Calculated properties

When subsurface interstitial Cl under the Si-terminated hexagonal MoSi2(10-11) surface (1.4 Cl atoms/nm², most stable site 2.15 to 4.3 Å deep) is calculated with BEEF-vdW on rescaled rev-vdW-DF2 geometries (remark: the same calculation in rev-vdW-DF2 missed its lab check on pure metals; metastable, as a structure with a displaced host atom lies over 1 eV lower), the solution energy E$_{sol}$ of Cl relative to HCl(g) − ½ H$_{2}$(g) (E$_{sol}$ < 0 exothermic) is 8.15 eV and the energy with respect to surface-adsorbed Cl is 9.28 eV. We ran harmonic transition-state theory on RPBE//rev-vdW-DF2 on Al(CH$_{3}$)I* → Al(CH$_{3}$)* + I* on the Al-terminated D0₂₃ ZrAl$_{3}$(110) surface (remark: no saddle was found on the path) and found that its log10 of the reverse rate constant in s⁻¹ at 300 °C, per site at unit coverages is 10.3. We ran HSE06 on r2SCAN geometries on an In atom (bonded to 6 O; to 5 O without the defect; 3.06 Å from the defect) at interstitial H (charge -1; as a hydroxyl; nearest metals Zn at 2.5 Å, In at 2.7 Å, Zn at 2.7 Å, Zn at 2.8 Å and In at 3.1 Å) in amorphous In-Ga-Zn oxide (In:Ga:Zn = 2:1:3) (remark: such values missed their lab check, which had only other elements; a learned potential made the glass; metals trap two of the electrons, and in HSE06 such forms are almost never as stable as charge +1; includes a lasting rearrangement of the glass) and found that its ¹¹⁵In quadrupole coupling C_Q (eQV_zz/h) is 305 MHz. We ran rev-vdW-DF2 on the dissociation of Al(CH$_{3}$CH(CH$_{2}$)CH$_{3}$)3F* into Al(CH$_{3}$CH(CH$_{2}$)CH$_{3}$)2F* and CH$_{3}$CH(CH$_{2}$)CH$_{3}$* on Al/Ru-terminated RuAl(110) (remark: this method puts whole depositions too far uphill) and found that its reaction energy with each species adsorbed separately is -1.18 eV. We ran r2SCAN molecular dynamics on the recoil ejection of HfF from the surface of m-HfO$_{2}$(-111) fluorinated to 18.3 F atoms/nm² (one trajectory at a recoil energy of 22.28 eV, collective outward-normal kick to HfF including bridging ligands, 3 Hf-O, 3 Hf-F and 1 F-Hf surface bonds, Hf 2.23 Å below the highest atom, 1.31 nm² cell, 0 K, departing species defined as the kicked atoms and any ligands hanging on them, excluding any that split off) and found that its upward displacement of the departing fragment at t = 12.83 fs is 0.59 Å, its upward displacement of the departing fragment at t = 23.14 fs is 1.03 Å, its upward displacement of the departing fragment at t = 36.39 fs is 1.55 Å, its upward displacement of the departing fragment at t = 50.23 fs is 2.07 Å, its upward displacement of the departing fragment at t = 65.19 fs is 2.57 Å and its upward displacement of the departing fragment at t = 82.41 fs is 3.05 Å. We ran PBEsol on rescaled r2SCAN geometries on a freestanding 0.23-nm-thick (112)-oriented thin film of Al$_{3}$Hf in I4/mmm (D0_22 structure, 1 atomic layer thick) (remark: this method missed its lab check on elements' work functions; the relaxation wasn't fully converged) and found that its work function is 4.14 eV. When AlH(CH$_{3}$)$_{2}$* → Al(CH$_{3}$)$_{2}$* + H* on Al-precovered Al/Rh-terminated RhAl(110) (15.8 Al/nm²) (slab area 1.01 × 10⁻¹⁴ cm² per cell) is calculated with RPBE//rev-vdW-DF2 (remark: the surface itself rearranges), the activation energy from the adsorbed reactant is 0.31 eV, the activation energy of the reverse reaction from the separately adsorbed products is 0.11 eV and the transition-state energy relative to the gas-phase reactant is -0.53 eV. When an O atom (bonded to 3 Ga and 1 Zn; 2.70 Å from the defect) at interstitial H (charge +1; as a hydroxyl; nearest metals Ga at 2.4 Å, Zn at 2.6 Å, Zn at 2.6 Å, Ga at 2.8 Å and Zn at 3.1 Å) in amorphous In-Ga-Zn-O (In:Ga:Zn = 1:3:6) is calculated with r2SCAN (remark: such values missed their lab check; a learned potential made the glass), the ¹⁷O C_Q is 3.03 MHz and the asymmetry parameter of the nuclear quadrupole interaction is 0.30.